Calculated properties

* HfI4 adsorbed on bare anatase TiO2(101), coverage 0.86 per nm², intact: r²SCAN+rVV10 shortest I(adsorbate)-Ti(surface) bond length 2.82 angstrom, shortest Hf(adsorbate)-O(surface) bond length 2.07 angstrom, largest Δd(Hf-I) on adsorption 0.283 angstrom